At the hybrid DFT (HSE06) level, K$_{3}$AsO$_{3}$ (space group P2$_{1}$3) shows a computed least direct gap of 4.81 eV.

At the hybrid DFT (HSE06) level, AlSiTe$_{3}$ (space group P$\bar{3}$1m) shows a computed least direct gap of 1.77 eV.

According to hybrid DFT (HSE06), RbAc$_{2}$GaSb$_{2}$O$_{10}$ (space group P4/mmm) has a computed least direct gap of 2.69 eV and a density of 7.19 g/cm³.

According to hybrid DFT (HSE06), Lu(OH)$_{2}$Cl (space group P2$_{1}$/m) has a computed least direct gap of 6.38 eV.

According to hybrid DFT (HSE06), SrZnGe2O6 (space group C2/m) has a computed least direct gap of 4.90 eV and a density of 5.05 g/cm³.

According to hybrid DFT (HSE06), half-Heusler LiInSn (space group F-43m) has a computed least direct gap of 0.12 eV.

According to hybrid DFT (HSE06), HgIF (space group R3m) has a computed least direct gap of 3.16 eV.

According to hybrid DFT (HSE06), SrCu$_{2}$GeS$_{4}$ (space group P3$_{2}$21) has a computed least direct gap of 2.52 eV, a density of 4.11 g/cm³ and an energy above competing phases of -34 meV/atom. Measurements on SrCu2GeS4 (trigonal) find a density of 4 g/cm³ (experimental density).